Task: estimate the r²SCANh result for Sb_S in NaHS (No. 160) (substituted fraction x = 1/12).
Answer: theoretical widest gap in the density of states around EF 2.571 eV, theoretical energy separation between the highest filled and lowest empty states 0.000 eV, net spin magnetic moment per cell 1 μ_B and largest atomic spin magnetic moment 0.535 μ_B

Task: estimate the r²SCAN+D4 result for a neutral P-on-Al antisite in InGaAlP3 (Cc) (36-atom cell, from the pure elements).
Answer: energy of formation 3.5 eV